Calculated properties

## ZrTa3Nb4N8 (P3m1), at 6 GPa
DFT (r2SCAN) results
ΔV/V: -1.732 %

## Rb<sub>3</sub>CsCl<sub>3</sub>I (Pm-3m, cubic), -1% axial strain in the [110] direction
DFT (PBE) results
hole effective mass m<sub>h</sub>* harmonically averaged over directions: 1.465 m_e
strain energy: 0.212 meV per atom
applied uniaxial stress (σ > 0 for tension): -0.129 GPa